Simulation summary

With r2SCAN with HSE06 band edges, we obtain for the point defect As_S in AgAlP2S6 in Fdd2, no. 43 (site 16b at 0.01 0.28 0.84, in the growth that favours it most) a formation energy with Fermi level at valence band top (charge +1) of 0.73 eV, a formation energy with Fermi level at valence band top (charge 0) of 1.39 eV and a formation energy with Fermi level at valence band top (charge -1) of 2.95 eV. Calculations on the point defect La_Pb in rock-salt PbTe in Fm-3m, no. 225 (in the growth that favours it most) with r2SCAN+rVV10 with HSE06 band edges yield a formation energy with Fermi level at valence band top (charge +1) of -0.73 eV and a formation energy with Fermi level at valence band top (charge 0) of 0.41 eV. With r2SCAN with HSE06 band edges, we obtain for the point defect B_Si in ordered TiPtSn0.5Si0.5 in Pm, no. 6 (site 1a at 0.25 0 0.24, in the growth that favours it most) a formation energy with Fermi level at valence band top (charge +1) of 3.08 eV, a formation energy with Fermi level at valence band top (charge 0) of 3.20 eV and a formation energy with Fermi level at valence band top (charge -1) of 3.35 eV. Calculations on the point defect Cr_Ga in ordered Ga0.875Al0.125P in F-43m, no. 216 (site 4a at 0 0 0, in the growth that favours it most) with r2SCAN with HSE06 band edges yield a formation energy with Fermi level at valence band top (charge +1) of 0.92 eV, a formation energy with Fermi level at valence band top (charge 0) of 1.41 eV, a formation energy with Fermi level at valence band top (charge -1) of 2.74 eV and a formation energy with Fermi level at valence band top (charge -2) of 4.71 eV.